Calculated properties

baddeleyite-type HfO2, complex formed by a C dopant on an O site and a F interstitial defect by hybrid DFT (HSE06) (remark: C_O–F_i(+4) can rearrange into a lower defect; C_O–F_i(+3) can rearrange into a lower defect; C_O–F_i can rearrange into a lower defect) → trap level Et − Ev (+4/+3) 1.84 eV, trap depth Ec − Et (+4/+3) 3.85 eV
Y2Hf2O5Se2 (I4/mmm), interstitial H by r2SCAN with HSE06 band edges → trap level Et − Ev (+1/-1) 1.09 eV, trap depth Ec − Et (+1/-1) 2.01 eV
Sr4Se3S (No. 123), S self-interstitial by DD-RSH-CAM → trap level Et − Ev (+2/+1) 0.24 eV, trap depth Ec − Et (+2/+1) 3.56 eV, trap level Et − Ev (+1/0) 0.46 eV, trap depth Ec − Et (+1/0) 3.33 eV, trap level Et − Ev (0/-2) 3.44 eV, trap depth Ec − Et (0/-2) 0.36 eV
Al17O21N3 (No. 1), Al vacancy, 1a (0.0, 1.0, 0.51) by r2SCAN with HSE06 band edges (remark: further charges may be stable) → trap level Et − Ev (-2/-3) 2.67 eV, trap depth Ec − Et (-2/-3) 3.20 eV
alpha-quartz SiO2 (P3221), C on O's site next to Hf on Si's site by hybrid DFT (HSE06) (remark: C_O–Hf_Si(+3) has rearranged away from the named sites; C_O–Hf_Si(+3) may not be converged; C_O–Hf_Si(+2) may not be converged; the host may rearrange around C_O–Hf_Si(+2); the host may rearrange around C_O–Hf_Si(+3)) → trap level Et − Ev (+3/+2) 0.93 eV, trap depth Ec − Et (+3/+2) 6.86 eV
dehydroxylated pyrophyllite (Al2Si4O11), B dopant on a Si site, atomic position 2i: 0.23, 0.51, 0.7 by hybrid DFT (HSE06) (remark: further charges may be stable) → trap level Et − Ev (0/-1) 0.93 eV, trap depth Ec − Et (0/-1) 5.18 eV
CuAu-ordered CuAlS2, Ni dopant on a Cu site by r2SCAN with HSE06 band edges → trap level Et − Ev (+1/0) 0.82 eV, trap depth Ec − Et (+1/0) 1.93 eV, trap level Et − Ev (0/-1) 2.14 eV, trap depth Ec − Et (0/-1) 0.61 eV
Ba2CaBi2 (No. 36), La dopant on a Ca site by hybrid DFT (HSE06) → trap level Et − Ev (+1/0) 1.34 eV, trap depth Ec − Et (+1/0) 0.02 eV
zinc-blende InP (F-43m), interstitial H next to interstitial H by DFT (r2SCAN) → trap level Et − Ev (+2/0) -0.09 eV
Mg2ZnTe3 (No. 9), Fe dopant on a Mg site, 4a (0, 0.08, 0) by r2SCAN+rVV10 with HSE06 band edges (remark: further charges may be stable) → trap level Et − Ev (+1/0) 0.68 eV, trap depth Ec − Et (+1/0) 2.25 eV, trap level Et − Ev (0/-1) 2.16 eV, trap depth Ec − Et (0/-1) 0.77 eV
bismuthinite (Bi2S3), Sn dopant on a Bi site, Wyckoff position 4c at (0.01, 0.25, 0.17) by hybrid DFT (HSE06) (remark: further charges may be stable) → trap level Et − Ev (+1/-1) 0.96 eV, trap depth Ec − Et (+1/-1) 1.03 eV
SnO (Pmn21), Li on Sn's site by hybrid DFT (HSE06) → trap level Et − Ev (+1/-1) 0.21 eV, trap depth Ec − Et (+1/-1) 1.87 eV
high-temperature LaBO3, Si dopant on a B site by hybrid DFT (HSE06) → trap level Et − Ev (+1/-1) 3.91 eV, trap depth Ec − Et (+1/-1) 2.34 eV
InGa7N8 (No. 8), O dopant on a N site, 2a (0.27, 0, 0.67) by hybrid DFT (HSE06) → trap level Et − Ev (+1/0) 2.67 eV, trap depth Ec − Et (+1/0) 0.02 eV
CaGa2O4 (No. 14), Mg dopant on a Ga site, on the 4e position, fractional coordinates 0.24, 0.06, 0.37 by hybrid DFT (HSE06) → trap level Et − Ev (+2/+1) 0.69 eV, trap depth Ec − Et (+2/+1) 4.20 eV, trap level Et − Ev (+1/-1) 1.15 eV, trap depth Ec − Et (+1/-1) 3.74 eV
Y2(CO3)3 (I213), interstitial Li by r2SCAN with HSE06 band edges (remark: further charges may be stable) → trap level Et − Ev (+1/0) 5.88 eV, trap depth Ec − Et (+1/0) 1.85 eV
YAG (Y3Al5O12), Cr dopant on an Al site, 16a (0, 0, 0) by DD-RSH-CAM → trap level Et − Ev (+2/+1) 0.17 eV, trap depth Ec − Et (+2/+1) 7.97 eV, trap level Et − Ev (+1/0) 1.97 eV, trap depth Ec − Et (+1/0) 6.18 eV, trap level Et − Ev (0/-1) 6.73 eV, trap depth Ec − Et (0/-1) 1.41 eV
wurtzite AlSb, Te dopant on a Sb site by hybrid DFT (HSE06) (remark: further charges may be stable) → trap level Et − Ev (+1/-1) 1.58 eV, trap depth Ec − Et (+1/-1) 0.06 eV
A-La2O3, complex formed by a Ge dopant on a La site and a Zr dopant on a La site by PBE0 (remark: Ge_La–Zr_La(0) has rearranged away from the named sites; the host may rearrange around Ge_La–Zr_La(0)) → trap level Et − Ev (+2/0) 3.66 eV, trap level Et − Ev (0/-2) 4.75 eV
La2CuGaSe5 (No. 36), Ga vacancy by r2SCAN+rVV10 with HSE06 band edges (remark: further charges may be stable) → trap level Et − Ev (+1/-1) 0.38 eV, trap depth Ec − Et (+1/-1) 1.02 eV, trap level Et − Ev (-1/-3) 0.83 eV, trap depth Ec − Et (-1/-3) 0.57 eV
Ba2HfO4 (I4/mmm), Ba vacancy by r2SCAN with HSE06 band edges → trap level Et − Ev (-1/-2) 1.07 eV, trap depth Ec − Et (-1/-2) 3.79 eV
GaAl3Sb4 (No. 215), O dopant on a Sb site by r2SCAN+rVV10 with HSE06 band edges (remark: further charges may be stable) → trap level Et − Ev (+1/-1) 0.60 eV, trap depth Ec − Et (+1/-1) 0.53 eV
Ra2In2O5 (No. 46), Ra self-interstitial by r2SCAN with HSE06 band edges (remark: further charges may be stable) → trap level Et − Ev (+2/+1) 1.83 eV, trap depth Ec − Et (+2/+1) 0.06 eV, trap level Et − Ev (+1/0) 1.87 eV, trap depth Ec − Et (+1/0) 0.01 eV
corundum (Al2O3), complex formed by a C dopant on an O site and a Si dopant on an Al site by PBE0 (remark: the host may rearrange around C_O–Si_Al(+7); C_O–Si_Al(+7) may not be converged; C_O–Si_Al(+5) has rearranged away from the named sites; C_O–Si_Al(+5) may not be converged; the host may rearrange around C_O–Si_Al(+5)) → trap level Et − Ev (+7/+5) 0.95 eV